Computed values

Within r2SCAN+rVV10, Zr(NMe2)4 adsorbed on Ru(0001), with a quarter layer of O in hcp hollows (2×2) (coverage 0.99 per nm², intact) is found to have a minimum Zr-Ru distance between adsorbate Zr and surface Ru of 2.83 angstrom, a minimum N-Ru distance between adsorbate N and surface Ru of 2.24 angstrom, a minimum Zr-O distance between adsorbate Zr and surface O of 2.22 angstrom, a largest Δr(Zr–N) upon adsorption of 0.364 angstrom, a largest Δr(C–N) upon adsorption of 0.033 angstrom and a largest Δr(C–H) upon adsorption of -0.016 angstrom.